Computed values

| Compound | Symmetry | Case | Theory | Remark | Result |
|---|---|---|---|---|---|
| reaction Ru(Me-amd)2(CO)2* → Ru(Me-amd)2(CO)* + CO* on Al-terminated RuAl(100) | - | Me-amd: N,N'-dimethylacetamidinate | optB88-vdW//rev-vdW-DF2 | this method puts whole depositions too far uphill | reaction energy relative to isolated adsorbed species, without coadsorbate interactions -2.14 eV |
| uncovered Rh(111) surface | - | reaction NMe2* + H* → HNMe2 (ligand's removal by adsorbed hydrogen; following HNMe2 → NMe2* + H*), surface cell area 0.99 nm² | r²SCAN+rVV10 | not checked against measurements; r2SCAN+rVV10's magnetism here may be an artefact | ΔE_rxn (separated products) 1.54 eV; reaction energy with products still adsorbed -0.05 eV; desorption energy of the gas-phase product 1.59 eV |
| COH adsorbed on Ru(10-15) | - | - | r²SCAN+rVV10//rev-vdW-DF2 | the same calculation in rev-vdW-DF2 missed its lab check | ΔE_form with CH4, H2O and H2 gases as the energy reference 1.01 eV |
| amorphous In-Ga-O with In:Ga = 3:1 | - | Ga atom (bonded to 4 O; 2.30 Å from the defect) at interstitial H (charge +1; as a hydroxyl; nearest metals Ga at 2.3 Å, In at 2.6 Å, In at 2.8 Å, In at 3.0 Å and In at 3.0 Å) | HSE06 on r²SCAN geometries | such values missed their lab check; a learned potential made the glass | nuclear quadrupole coupling constant C_Q of ⁷¹Ga 27.2 MHz |
| In–P bond cleavage in In(OH)2(H2O)-PH2 (a cluster model of InP) by HCl in aqueous solution | - | 3 extra explicit H2O, [preassociated etchant] = 1 M, via initial coordination of the entering group to the metal | DLPNO-CCSD(T)/CBS//B3LYP-D4 plus ωB97M-V/SMD solvation | this method missed its lab check; includes the metal's uptake of water; the metal may hold too few waters | ΔG(separated reactants → reactant complex) at 25 °C -47.4 kJ mol⁻¹; Gibbs free energy change at 25 °C from the separated reactants to transition state 1 (In-Cl bond-forming step) -36.0 kJ mol⁻¹; G_rel of the 1st intermediate (intact bond, new metal-bound group other than H2O, T = 25 °C, referenced to separated reactants) -75.9 kJ mol⁻¹; ΔG(separated reactants → TS2) at 25 °C (H transfer) 18.8 kJ mol⁻¹; G(INT2) − G(separated reactants) at 25 °C (bond intact, new non-aqua ligand on the metal) -41.2 kJ mol⁻¹; free energy at 25 °C of the third activated complex (cleavage of the In-P bond) with the separated reactants taken as zero -40.6 kJ mol⁻¹ |
| vacancy-compensated Al-doped Hf0.5Zr0.5O2 (monoclinic, P21/c) with 6.25% Al on cation sites and 1.56% vacancies on O sites | - | polar-phase (001) in-plane lattice, ε∥ = -3%, this phase in its lowest-energy epitaxial orientation, single quasirandom Hf15Zr15Al2O63 supercell | r²SCAN+rVV10 | - | effective coordination number (ECN) of O 3.3; average bond length of O 2.088 Å |
| sapphire (aluminum(III) oxide) | - | F_O-N_O pair, charge state 0 | r2SCAN meta-GGA | such values missed their lab check | initial-state O 1s BE shift vs. pristine bulk (one atom, 3.5 Å from defect center) 0.13 eV; initial-state O 1s BE shift vs. pristine bulk (one atom, 4.0 Å from defect center) 0.08 eV; initial-state O 1s BE shift vs. pristine bulk (one atom, 4.7 Å from defect center) 0.21 eV |
| elemental silicon | - | N_Si defect, total spin moment of 1 μB in the 0 charge state and 0 μB in the -1 charge state | HISS + one-dimensional multiphonon theory with HSE06 coupling | such values missed their lab check badly, and real capture can be far faster | electron capture cross-section σn at 300 K via direct multiphonon emission, defect charge q = 0 before capture 3.9e-14 cm² |
| amorphous-phase In2O3 | - | O atom (bonded to 4 In at 2.13 to 2.50 Å) (the higher in coupling of 2 such), pristine, quenched model 1 | HSE06 on r²SCAN geometries | such values missed their lab check; a learned potential made the glass | oxygen-17 quadrupolar coupling C_Q 2.16 MHz |
| beta-trisilicon tetranitride | - | Zr_Si defect, lowest-energy configuration for each charge state | HSE06 hybrid DFT | not checked against measurements | Ω_rel for q = -1 with EF at the valence-band maximum 14.2 Å^3; V_rel (q = -1, EF = CBM) 12.0 Å^3 |
| monoclinic HfO2 | P21/c | vacancy of O next to a vacancy of O, charge -1, spin 1/2, on the O site with 4 Hf at a mean 2.20 Å and the O site with 4 Hf at a mean 2.20 Å, about Ci symmetry, nucleus: O with 3 Hf at 2.04 to 2.13 Å, 3.69 Å from the atom with the most spin, mean of 2 alike | r²SCAN on HSE06 geometries | - | CQ(¹⁷O) -0.51 MHz; net spin within the atom's Voronoi cell 0.015 electrons |
| reaction Ir(hfac)(CO)2* → Ir(hfac)(CO)* + CO* on Ir(111) | - | hfac: hexafluoroacetylacetonate | harmonic transition-state theory on RPBE//rev-vdW-DF2 | - | decadic logarithm of the forward rate coefficient in s⁻¹ at 200 °C 10.7; decadic logarithm of the forward rate coefficient in s⁻¹ at 300 °C 11.1; decadic logarithm of the forward rate coefficient in s⁻¹ at 400 °C 11.4; log10 of the reverse rate constant in s⁻¹ at 300 °C, per site at unit coverages 7.1; log10 of the reactive sticking coefficient at 300 °C -7.9 |
| Al(CH3CH(CH2)CH3)(dmap) adsorbed on Al/Ni-terminated NiAl(110) | - | dmap: 1-dimethylamino-2-propoxide | r²SCAN+rVV10//rev-vdW-DF2 | the same calculation in rev-vdW-DF2 missed its lab check | formation energy relative to Al(s), CH4(g), H2O(g), NH3(g) and H2(g) 4.23 eV |
| AlEt3 adsorbed on α-cristobalite SiO2(101) with 4.9 single silanols per nm² | - | non-dissociative adsorption, θ = 0.61 nm⁻² | ωB97M-V//r²SCAN+rVV10 | the same calculation in r2SCAN+rVV10 missed its lab check; counts from the monomer, though the vapour can be largely dimers | electronic adsorption energy ΔE_ads, exothermic negative -1.34 eV |
| gas-phase dissociation HfF4(NMe3) → HfF4 + NMe3 | - | - | r²SCAN-D4//ωB97X-D3(BJ) | not checked against measurements | bond dissociation energy D_0 1.19 eV |
| substitutional nitrogen impurity (N_O) in amorphous InGaZnO4 prepared by melt quenching at 270 K/ps | - | Fermi level at the conduction band edge, reference states ½N2 and ½O2, oxygen site with original nearest neighbors Ga (1.89 Å) and Zn (2.04, 2.04, 2.10 Å) | HSE06 hybrid DFT | a learned potential made the glass; not checked against measurements, and a related check on crystals missed; a single hole may be bound too weakly; one site in one model; may include the glass's own relaxation | E_f (q = 0) 4.95 eV |
| the reaction Co(CH3N(CH3)CH2CHN(CH3)CH3)* → Co* + CH3N(CH3)CH2CHN(CH3)CH3* on Si-terminated CoSi2(111) | - | - | rev-vdW-DF2 | this method puts whole depositions too far uphill | reaction energy relative to isolated adsorbed species, without coadsorbate interactions 0.27 eV |
| MoF6(ads) on bare β-phase Ga2O3(010) | - | non-dissociative adsorption, θ = 0.73 nm⁻² | rev-vdW-DF2//r²SCAN+rVV10 | not checked against measurements; partly dissociated, with a bond stretched by over 18%; the surface is metastable, as it has a lower form; at best metastable, as a reacted form is lower in r2SCAN+rVV10; a bond of the surface opens | electronic adsorption energy ΔE_ads, exothermic negative -2.32 eV |
| the gas-phase ion-pair formation e⁻ + RuBr2(CO)4 → RuBr(CO)4⁺ + Br⁻ + e⁻ | - | - | r²SCAN-D4//ωB97X-D3(BJ) | not checked against measurements | minimum energy thermochemically required for the reaction at 0 K 6.99 eV |
| the reaction N2H4* + F* → NH2NH* + HF* on Mo(110) precovered with 7.1 F per nm² | - | 1.12 nm² cell | RPBE//rev-vdW-DF2 | the layer rearranges into a higher form than its reference, and a lower one may exist | transition-state energy relative to the separately adsorbed reactants 0.84 eV; coverage-induced shift of the transition-state energy from its clean-surface value, both relative to the gas phase 0.54 eV |
| Al_i in amorphous AlN | - | q = +1, midgap Fermi level, mean over the most stable site in each supercell | DD-PBE0 on r²SCAN geometries | not checked against measurements; a learned potential made the glass; an electronic state is unsure | solution energy referenced to the isolated Al atom -3.63 eV |
| indium monophosphide | - | H_i-H_i pair, lowest-energy configuration for each charge state | HSE06 hybrid DFT | - | formation energy relative to the unstrained crystal at -1.5% hydrostatic volume strain, defect charge 0 37 meV; formation energy relative to the unstrained crystal at +1.5% hydrostatic volume strain, defect charge 0 -35 meV; change in defect formation energy at -2% biaxial strain in the (001) plane, most favorable orientation, charge state 0 41 meV; change in defect formation energy at +2% biaxial strain in the (001) plane, most favorable orientation, charge state 0 -58 meV; ΔE_form (-1% strain, uniaxial stress ∥ [110], q = 0, most stable orientation) 9 meV; ΔE_form (+1% strain, uniaxial stress ∥ [110], q = 0, most stable orientation) -16 meV |
| bare W(110) | - | ordered monolayer of the alcohol C18H38O (R-OH → RO* + ½ H2, R = octadecyl), 4.72 molecules per nm², 1 per cell | rev-vdW-DF2 | - | number of gauche defects in the tails 0 per cell; avg. no. of bonds to substrate 3 per molecule; average adsorbate–substrate bond length d(O–W) 2.22 Å |
| gas-phase ion-pair formation e⁻ + SiCl(NMe2) → SiCl⁺ + NMe2⁻ + e⁻ | - | - | ωB97M-V//ωB97X-D3(BJ) | not checked against measurements | minimum energy thermochemically required for the reaction at 0 K 10.73 eV |